First-principles data

| compound | case | functional | remark | atomic s spin population ρ$_{s}$ in the PAW sphere [electrons] | p-orbital spin population in the atom's PAW sphere [electrons] |
|---|---|---|---|---|---|
| reduced-density amorphous InGaZnO$_{4}$ (ρ = 5.53 g cm⁻³) | O atom (neighbours Zn at 1.96 Å (which has 4 O), Zn at 2.05 Å (4 O), In at 2.19 Å (6 O), In at 2.51 Å (5 O); 3.38 Å from the defect) at an O vacancy (charge +1; the missing O was bonded to 3 In; nearest metals In at 1.9 Å, In at 2.0 Å, In at 2.6 Å, Ga at 2.9 Å and In at 3.1 Å) | LAK on r2SCAN geometries | a learned potential made the glass; this form is never the stable one in HSE06 | 0.007 | 0.074 |